* ordered PbS0.5Se0.5 [R-3m], neutral vacant S site (Va_{S}), +1.5% equibiaxial strain in (0001) ∥ cubic {111}, supercell size: 28 atoms, pure elemental reservoirs: PET-OMat-S (machine-learned potential) defect formation energy 2.1 eV
* Zr3PtS4Te4 [Pm], neutral Pt-on-Zr antisite (Pt_{Zr}) (site 1 of 3), 24-atom simulation cell, with respect to the elemental phases: PET-OMat-S (machine-learned potential) (remark: doubtful: it includes the strain energy of another functional's geometry) defect formation energy 3.1 eV
* CrNbS4 [P-6m2], neutral S vacancy (next to 3 Cr), 24-atom cell, from the pure elements: DFT-r2SCAN (remark: doubtful: it includes the strain energy of another functional's geometry) defect formation energy -0.5 eV
* ScAl5N6 [Cm], neutral vacant N site (Va_{N}) (site 1 of 6), 36-atom simulation cell, with respect to the elemental phases: DFT-PBEsol defect formation energy 5.2 eV
* ZrSnSe4 [P-3m1], neutral Sn-on-Zr antisite (Sn_{Zr}), 24-atom simulation cell, with respect to the elemental phases: DFT-PBE (remark: doubtful: it includes the strain energy of another functional's geometry) defect formation energy 3.6 eV
* cubic Laves phase Au2Pb, neutral vacant Au site (Va_{Au}), 24-atom host supercell, Pb-rich regime: DFT-PBEsol defect formation energy 0.7 eV
* NaS2 [I-42d], neutral vacant Na site (Va_{Na}) (6-fold site), 24-atom host supercell, Na-rich regime: DFT-PBE defect formation energy 2.7 eV
* Hf7ZrCN7 [P1], neutral vacant N site (Va_{N}) (site 6 of 7), 32-atom simulation cell, with respect to the elemental phases: DFT-PBEsol (remark: doubtful) defect formation energy 3.3 eV
* cubic WO3, neutral vacant O site (Va_{O}), 32-atom host supercell, O-rich regime: DFT-PBEsol (remark: doubtful: it includes the strain energy of another functional's geometry) defect formation energy 3.3 eV
* Zr4GeSb7 [Pm], neutral vacant Sb site (Va_{Sb}) (site 7 of 7), 24-atom simulation cell, with respect to the elemental phases: MACE-MPA-0 (machine-learned potential) defect formation energy 1.0 eV
* InGa2AlS6 [R3], neutral S vacancy (site 2 of 2), 30-atom cell, from the pure elements: rev-vdW-DF2 (remark: doubtful: it includes the strain energy of another functional's geometry) defect formation energy 2.0 eV
* TiTaSi4 [P2_1/m], neutral vacant Si site (Va_{Si}) (site 4 of 4), 24-atom simulation cell, with respect to the elemental phases: DFT-PBE defect formation energy 0.4 eV